Calculated properties

ordered Hf0.5Zr0.5O2 [Pc], Ta incorporated on the Hf sublattice next to C incorporated on the O sublattice, polar ortho. phase, Hf and Zr (001) planes stacked alternately, O site of coordination number 4, net charge -1, C1 defect symmetry | r2SCAN meta-GGA | C-Ta bond distance at the defect site: 1.946 Å | total spin moment m_spin: 0 Bohr magnetons